Simulation summary

Tb2PdO4 (Cmce) by r2SCAN meta-GGA => formation energy -2.9 eV per atom
CoMnV4O12 (C2) by r²SCAN+U => formation energy -2.2 eV per atom
CuFeGa4O8 (I-4m2) by r²SCAN+U => formation energy -1.9 eV per atom
μ-Ta7Fe6 by r2SCAN meta-GGA => formation energy -0.1 eV per atom
ordered Mg0.5Hg0.5SnAs2 (I-4) by r²SCAN+rVV10 => formation energy -0.2 eV per atom
V7Pd (I4/mmm) by r2SCAN meta-GGA => formation energy -0.1 eV per atom
CaPd4P2 (P4_2/mnm) by r2SCAN meta-GGA => formation energy -0.8 eV per atom
Sc3HfO (Pm-3m), non-spin-polarized by r²SCAN+rVV10 => formation energy -1.1 eV per atom
ThCr2Si2-type LaCo2Si2 by r2SCAN meta-GGA => formation energy -0.7 eV per atom
Mg3Au2In (P-3m1) by r2SCAN meta-GGA => formation energy -0.5 eV per atom
HgFe2(AsO4)2(OH)2 (P2_1/c) by r²SCAN+U => formation energy -1.4 eV per atom
Sc4AgCd3 (P4/mmm) by r2SCAN meta-GGA => formation energy -0.3 eV per atom
Sc4TiN5 (R-3m) by r2SCAN meta-GGA => formation energy -2.1 eV per atom
LaSbTe (P4/nmm) by r²SCAN+rVV10 => formation energy -1.5 eV per atom
LiMnTiO4 (C2/c) by r2SCAN meta-GGA => formation energy -2.7 eV per atom
Ca4HfN4 (P-1) by HSE06+D3 => formation energy -1.3 eV per atom